Computed values

Rb2AuCuSe2 (space group C2/m); PBEsol; K_0 17 GPa
Mg2CdAuZn4 (space group Pm); PET-MAD-S 1.6 (machine-learned potential); K_0 74 GPa